La2RuPd (Fm-3m), (110) surface, 7.5 Å film by r²SCAN → E<sub>surf</sub> 0.99 J/m²
SrGe<sub>2</sub> (R-3m), (11-20) facet, 6.2 Å film by r²SCAN → E<sub>surf</sub> 0.63 J/m²
WTaAs3 (C2/m), (100) surface, 22.1 Å film by HSE (remark: doubtful: it includes the strain energy of another functional's geometry) → E<sub>surf</sub> 0.73 J/m²
Pt<sub>3</sub>Zn<sub>2</sub> (R-3m), (10-11) facet, 7.3 Å film by GGA-PBEsol → E<sub>surf</sub> 1.89 J/m²
RhPt (R-3m), (10-11) surface, 7.0 Å film by PET-MAD-S 1.6 (machine-learned potential) → E<sub>surf</sub> 2.17 J/m²
CuAl<sub>3</sub> (R-3m), (11-20) facet, 4.2 Å film by optB86b-vdW (remark: doubtful: it includes the strain energy of another functional's geometry) → E<sub>surf</sub> 1.23 J/m²
ilmenite-type CaSnO<sub>3</sub>, (10-11) facet, 13.6 Å film by rigid-ion Morse (force field) → E<sub>surf</sub> 1.65 J/m²
AlNbC<sub>2</sub> (R-3m), (11-20) facet, 6.2 Å film by r²SCAN → E<sub>surf</sub> 2.71 J/m²
Zr<sub>2</sub>N<sub>2</sub>Te (P6<sub>3</sub>/mmc), (11-20) facet, 3.7 Å film by DFT-LDA (remark: doubtful: it includes the strain energy of another functional's geometry) → E<sub>surf</sub> 1.35 J/m²
ordered In<sub>0.5</sub>Al<sub>0.5</sub>As (P3m1), (11-20) facet, 8.3 Å film by HSE → E<sub>surf</sub> 0.54 J/m²
ordered TiIn<sub>0.8</sub>Al<sub>0.2</sub> (P4/mmm), (101) facet, 8.7 Å film by r²SCAN → E<sub>surf</sub> 1.68 J/m²
Rh<sub>2</sub>In<sub>9</sub> (P2<sub>1</sub>/c), (001) facet, 9.7 Å film by r²SCAN → E<sub>surf</sub> 0.82 J/m²
Ga3AlN2As2 (Cm), (010) surface, 7.1 Å film by DFT-LDA (remark: doubtful: it includes the strain energy of another functional's geometry) → E<sub>surf</sub> 0.24 J/m²
Mg2GaGe (P21/m), (010) surface, 4.0 Å film by PET-MAD-S 1.6 (machine-learned potential) → E<sub>surf</sub> 0.70 J/m²
V<sub>3</sub>S<sub>4</sub> (C2/m), (110) facet, 15.3 Å film by SCAN+rVV10 (remark: not the ground state; doubtful: it includes the strain energy of another functional's geometry) → E<sub>surf</sub> 1.00 J/m²
AuZn<sub>2</sub>Ga (P4/mmm), (110) facet, 9.8 Å film by GGA-PBEsol → E<sub>surf</sub> 0.55 J/m²